isolated rhodium atom on a free-standing hexagonal BN monolayer with a divacancy, adsorption geometry, 70-atom sheet under periodic boundary conditions by r2SCAN+rVV10 => highest occupied molecular orbital (HOMO) energy with respect to the vacuum on the atom's side of the sheet -4.90 eV, E_LUMO vs. vacuum level on the side with the atom -4.02 eV
theta-Al2O3 (space group C2/m), vacancy of O next to interstitial H, charge -1, at a 3-fold site of O, Cs symmetry, local vibrational mode: the 2nd highest of 3 by DFT (r2SCAN) => harmonic vibrational frequency 1692 cm^-1, ω_harm (defect H → D) 1224 cm^-1
an O vacancy with added 2 H near the interface of amorphous Al2O3 on amorphous InGa3Zn2O8, 4.9 Å into the amorphous InGa3Zn2O8 from interface 1 by HISS (remark: one site in one model; a lower structure may be missing; the passivant doesn't stay bonded at the defect; a nearby site is lower; a lower state of another sort isn't counted; includes a wider rearrangement of the stack; an unsure charge correction; not checked against measurements) => passivation energy with respect to molecular H2 for EF at midgap of amorphous InGa3Zn2O8 (exothermic < 0) -3.69 eV
reaction Rh(cod)Cp(g) + 1/2 CH3CH(CH3)OH(g) → Rh(s) + cod(g) + CpH(g) + 1/2 CH3C(CH3)O(g), cod: 1,5-cyclooctadiene by rev-vdW-DF2 (remark: this method missed its lab check, putting depositions too far uphill) => E_elec(products) − E_elec(reactants) 0.62 eV, ΔG_rxn (200 °C, each gas at 1 bar) -0.40 eV, ΔG_rxn (300 °C, each gas at 1 bar) -0.60 eV, ΔG_rxn (400 °C, each gas at 1 bar) -0.80 eV